{"formula": "water-induced Si–Ge bond scission in aqueous SiF3-Ge(SiH3)3 (a molecular model of SiGe)", "case": "associative reaction in pure water with 3 more waters included explicitly", "xc": "ωB97M-V/SMD//B3LYP-D4", "remark": "this method missed its lab check; the change with temperature is unreliable; ωB97M-V's barriers for Ge and SiGe are far above those from measured etch rates", "overall free-energy barrier ΔG‡ (80 °C, largest climb from the reactants or any earlier minimum) [kJ/mol]": 63.9, "log10 of the reaction rate per bond in 1/s from the Eyring equation for pure water at 80 °C": 3.4, "overall free-energy barrier ΔG‡ (160 °C, largest climb from the reactants or any earlier minimum) [kJ/mol]": 77.7, "log10 of the reaction rate per bond in 1/s from the Eyring equation for pure water at 160 °C": 3.6}
{"formula": "clean GaAs(110)", "case": "W atom (bonded to 6 F, and to As of the surface) of intact adsorbed WF6, surface concentration Γ = 0.74 nm⁻²", "xc": "r2SCAN ΔSCF on r2SCAN+rVV10 geometries", "remark": "its lab check passed, but had no case like this; its calibration, in a metal, may not carry over; less sure, as electrons probably drifted into a level that the hole pulls down; less sure for a transition metal in a compound", "binding energy E_b of the tungsten 4f7/2 level with respect to the vacuum level of the surface without adsorbates (calibrated to one measured line) [eV]": 41.08}
{"formula": "Ta substituting for Zr in amorphous ZrB2", "case": "mean value over the sites sampled", "xc": "DFT (r2SCAN)", "remark": "not checked against measurements; a learned potential made the glass; sites were chosen for an easy hop of the host's atom", "activation barrier for a jump into an adjacent vacant Zr site [eV]": 2.18}
{"formula": "interstitial Ir in amorphous La2O3", "case": "charge q = +1, average of all cells", "xc": "DFT (r2SCAN)", "remark": "a learned potential made the glass", "q_Bader(Ir) at the starting point of migration [e]": 0.36, "total magnetic moment in the initial state of migration [μB]": 0.7, "nearest-neighbour distance of Ir in the initial state of migration [Å]": 1.98, "host strain energy at the start of the migration path [eV]": -0.04}
{"formula": "non-crystalline In-Zn oxide of metal composition In:Zn = 1:1", "case": "Zn atom (bonded to 4 O; 2.99 Å from the defect) at an O vacancy (charge 0; the missing O was bonded to 2 In and 2 Zn; nearest metals Zn at 1.7 Å, In at 1.8 Å, In at 2.1 Å, Zn at 2.3 Å and Zn at 3.0 Å)", "xc": "DFT (r2SCAN)", "remark": "such values missed their lab check; a learned potential made the glass", "nuclear quadrupole coupling constant C_Q of ⁶⁷Zn [MHz]": 26.9, "quadrupole asymmetry parameter η": 0.51}
{"formula": "PtF6* + B* -> PtF5* + BF* on Pt (111)", "xc": "harmonic transition-state theory on optB88-vdW//rev-vdW-DF2", "remark": "the same calculation in rev-vdW-DF2 missed its lab check on barriers", "log10(k_f/s⁻¹) at 200 °C, per site at unit coverages": 8.8, "log10(k_f/s⁻¹) at 300 °C, per site at unit coverages": 9.4, "log10(k_f/s⁻¹) at 400 °C, per site at unit coverages": 9.9, "log₁₀(k_−1/s⁻¹), reverse step, per site with θ = 1 for each reacting adsorbate, T = 300 °C": -17.2}
{"formula": "MgZnSe2", "sg": "P-4m2", "case": "vanadium (V, which isn't a vacancy) on Mg's site, an ordered alloy", "xc": "r2SCAN+rVV10 with HSE06 band edges", "remark": "less sure for a partly filled d or f shell; a charge may not be stable; the host's gap may be too narrow; this method missed its lab check", "(+/2+) CTL above the VBM [eV]": 0.07, "(+/2+) CTL below the CBM [eV]": 2.87}
{"formula": "an extra F atom in amorphous Ta2N", "case": "in one cell, at the most stable site, with nearby atoms Ta 2.07, Ta 2.09, Ta 2.51 Å away", "xc": "DFT (r2SCAN)", "remark": "a most stable site has a host atom moved to another place, and a lower one may have been missed; a learned potential made the glass", "Bader charge on F [e]": -0.79, "approximate partial volume of F [Å^3]": 10.4, "displacement of the most displaced host atom (Ta) [Å]": 3.06}
{"formula": "the reactant complex of the gas-phase protolysis Hf(N(CH3)2)3Cp + N2H4 → Hf(N(CH3)2)3(NH2NH) + CpH", "case": "singlet", "xc": "ωB97X-D3(BJ)", "entropy difference ΔS vs. free reactants (298 K, 1 bar) [J/(mol K)]": -187.5, "Σq_Hirshfeld (atoms of reactant 1) [e]": -0.16}
{"formula": "non-crystalline Ga-Zn oxide of metal composition Ga:Zn = 1:1", "case": "O atom (bonded to 3 Zn; to 1 Ga and 2 Zn without the defect; 3.58 Å from the defect) at an O vacancy (charge +2; the missing O was bonded to 2 Ga and 1 Zn; nearest metals Zn at 1.6 Å, Ga at 2.2 Å, Ga at 2.6 Å, Zn at 3.2 Å and Ga at 3.3 Å)", "xc": "LAK on r2SCAN geometries", "remark": "such values missed their lab check; a learned potential made the glass; includes a lasting rearrangement of the glass", "nuclear quadrupole coupling constant C_Q of ¹⁷O [MHz]": 4.65}
{"formula": "the gas-phase ligand exchange InH(CH3)2 + BH3 → InH2(CH3) + BH2CH3", "xc": "ωB97X-D3(BJ)", "r_In–H (new bond in product 1) [Å]": 1.73, "Mayer bond order of the new In-H bond in the first product": 0.94, "In Hirshfeld charge (first product) [e]": 0.50, "distance between the newly bonded B and C atoms in the second product [Å]": 1.56, "B-C Mayer BO (bond formed, product 2)": 1.16, "net charge on B in the second product from Hirshfeld population analysis [e]": 0.18}
{"formula": "interstitial Ir in amorphous La2Hf2O7", "case": "q = +2, midgap Fermi level, mean over the most stable site in each supercell", "xc": "r2SCAN+rVV10 on r2SCAN geometries", "remark": "not checked against measurements; a learned potential made the glass; the glass settled further in some cells", "dissolution energy relative to bulk Ir [eV]": 2.96, "solution energy relative to a free Ir atom [eV]": -4.62}
{"formula": "elementary step H2O2_ad → 2 OH_ad on Ir(111) with a Cl precoverage of 7.8 × 10¹⁴ atoms/cm²", "case": "lateral cell area: 1.03 nm²", "xc": "rev-vdW-DF2", "remark": "this method missed its lab check on clean surfaces' barriers; the saddle has no imaginary mode on a rigid slab; the layer rearranges into a higher form than its reference, and a lower one may exist; the search may have missed a lower arrangement of the layer; the saddle is mainly another motion than the bond's breaking", "TS energy shift, covered minus clean surface, gas-referenced [eV]": 0.17}
{"formula": "corundum (alumina)", "case": "missing oxygen atom next to substitutional calcium on the aluminum site, q = +2, S = 1/2, approximately C1 symmetry", "xc": "hybrid DFT (HSE06)", "summed spin population Σρ(Al) [electrons]": -0.02, "summed spin population Σρ(Ca) [electrons]": 0.00, "summed spin population Σρ(O) [electrons]": 1.02}
{"formula": "single Mg adatom at a close-packed step on vicinal Ag(100)", "xc": "r2SCAN+rVV10", "remark": "this method missed its lab check on metal adatoms", "E_ads at the step foot (vs. free atom, negative = bound) [eV]": -2.124}
{"formula": "β-Si3N4(0001) with 6.0 NH2 and 6.0 NH per nm²", "case": "band of the antisymmetric Si-N stretch of N bonded to Hf and two Si (one mode per cell) at the reacting site after the step N-H* + HfI4 → N-HfI3* + HI, 1.5 nm² cell", "xc": "DFT (PBEsol)", "remark": "such values missed their lab check in r2SCAN+rVV10; the product may have lower forms", "harmonic vibrational frequency [1/cm]": 1034}
{"formula": "amorphous In-Ga-Zn oxide (In:Ga:Zn = 2:1:1)", "case": "Ga atom (bonded to 5 O; 2.72 Å from the defect) at an O vacancy with one H 2.1 Å away (charge -1; as H on metal; the missing O was bonded to 2 Ga and 1 Zn; the metals nearest to the vacant site are Ga at 1.6 Å, Zn at 1.9 Å, Ga at 1.9 Å, Ga at 2.7 Å and Zn at 3.4 Å)", "xc": "DFT (r2SCAN)", "remark": "not checked against measurements; a learned potential made the glass; it may ionize in a larger cell; metals trap two of the electrons, and in HSE06 such forms are almost never as stable as charge +1; without the cell's charged background, about 0.2 eV higher per unit of positive charge; with the core hole its sign may differ", "initial-state gallium 1s core-electron binding energy minus its mean value in the film without defects [eV]": 0.01, "change in the atom's initial-state Ga 1s binding energy on introducing the defect [eV]": 0.46}
{"formula": "gas-phase ligand-exchange reaction TaH2I3 + BH3 → TaH3I2 + BH2I", "xc": "CCSD(T)//ωB97X-D3(BJ)", "remark": "not checked against measurements", "enthalpy of reaction at 298 K [kJ/mol]": 80.4}
{"formula": "α-cristobalite SiO2(101) slab bearing 4.9 single silanols (≡Si-OH) per square nanometer of surface", "case": "band of the bend of OH bonded to C and Hf (mixed with the wag of CH2 bonded to C and O; twist of CH2 bonded to C and O; the higher in wavenumber of 2 such; one mode per cell) at the reacting site after the step O-HfCl3* + glycol → O-HfCl2(OCH2CH2OH)* + HCl (earlier: HfCl4 binds at O-H and loses Cl as HCl), A_cell = 1.6 nm²", "xc": "DFT (PBEsol)", "remark": "such values missed their lab check in r2SCAN+rVV10; another conformer than in r2SCAN+rVV10; the product may have lower forms", "harmonic vibrational frequency [1/cm]": 1146}
{"formula": "clean silicon (111) surface with a 2×2 array of adatoms", "case": "reaction SiH2Br2(g) → SiH2Br* + Br* (dissociative adsorption; SiH2Br goes to the Si rest atom and Br to the Si adatom) at an adatom and the nearest rest atom (bare Si and bare Si), lateral cell area of 1.54 nm²", "xc": "transition-state theory on rev-vdW-DF2//r2SCAN+rVV10", "remark": "r2SCAN+rVV10 missed its lab check on barriers; a lower path may exist", "log₁₀ of the first-order rate constant for reaction from the adsorbed state, in s⁻¹, at 800 °C": 10.9, "log₁₀ of the first-order rate constant for reaction from the adsorbed state, in s⁻¹, at 1000 °C": 11.1}
{"formula": "bare Mo(110)", "case": "C atom (bonded to 2 H and 2 C; C-C 1.53 to 1.54 Å) of intact adsorbed BuPO3H2, coverage 0.65 per nm²", "xc": "r2SCAN ΔSCF on r2SCAN+rVV10 geometries", "remark": "its lab check passed, but had no case like this", "C 1s core-level binding energy relative to E_F (calibrated against one experimental peak) [eV]": 285.83}
{"formula": "short-circuited TaN(111)/Pca2_1-Hf0.5Zr0.5O2(001)/TaN(111) heterostructure with each electrode terminated by its Ta plane", "case": "8 cation planes thick, ordered alloy, rock-salt TaN strained to fit the film, abrupt single-domain model, polarization counted from cubic fluorite, with 1/2 O removed and 1/2 F added for each outermost cation at its top interface, polarized away from the top interface", "xc": "LDA on r2SCAN+rVV10 geometries", "remark": "not checked against measurements; an electrode reconstructed in the reference capacitor", "electron barrier shift ΔΦ_e at the upper interface (nonstoichiometric minus stoichiometric) [eV]": 0.17}
{"formula": "MgZnO2", "sg": "Pmc21", "case": "Al on Zn's site, an ordered alloy", "xc": "HSE06 + a hydrogenic model with r2SCAN's band mass", "remark": "the host's gap may be too narrow; this method missed its lab check", "(0/+) CTL above the VBM [eV]": 3.78, "(0/+) CTL below the CBM [eV]": 0.08}
{"formula": "H_i near the interfaces of the HfO2/SiO2/Si(110) stack", "case": "0.1 Å into the Si from interface 1, the upper (110) face of Si against SiO2, bonded to 1 O at charge +1, bonded to 1 Si at charge -1, Fermi level at the VBM of Si, against H2 molecules", "xc": "hybrid DFT (HSE06)", "remark": "one site in one model; not checked against measurements", "ΔE_f, charge state -1 [eV]": 2.11}